Calculated properties

tetragonal LiGaI4 in I-4, neutral Ga vacancy, supercell size: 48 atoms
functional: B3PW91
calculated electronic gap between occupied and empty levels: 1.645 eV
total magnetization of the cell: 1 μ_B
largest local spin magnetic moment μ_spin: 0.359 μ_B

orthorhombic GeSi2 in Pmna, Co at the Si position (next to 4 Si), site fraction 1/16
functional: SOGGA
energy of substitution: 1.4 eV

tetragonal Hf5Zn3 in P4/mmm, neutral Hf vacancy (14-fold site), supercell size: 32 atoms
functional: DFT-r2SCAN
average DOS within approximately ±0.4 eV of the Fermi level: 0.663 states/eV per atom

rhombohedral CaPtZn2 in R3m, (11-20) surface, 8.7 Å thick
functional: DFT-r2SCAN
⟨d_NN⟩: 2.641 Å
separation of the film's two opposite outermost atomic planes: 6.423 Å
shortest nearest-neighbor distance: 2.484 Å